Calculated properties

crystal & case & functional & remark & core-level Hf 4f7/2 binding-energy shift (relative to the substrate's own line) [eV] \\
\hline
HfO$_2$(-111) (monoclinic, fluorinated, F coverage 18.3 nm⁻²) & surface Hf atom (bonded to 4 F and O, and to 2 N of the adsorbate; 0.3 Å above the adsorbate-free surface's top heavy atom) beside intact adsorbed Sn(NMe2)4, surface concentration Γ = 0.76 nm⁻² & PBEsol ΔSCF on r2SCAN+rVV10 geometries & its lab check passed, but had no case like this; the surface is metastable, as it has a lower form; a bond of the surface opens; less sure, as electrons probably drifted into a level that the hole pulls down; less sure for a transition metal in a compound & 0.80 \\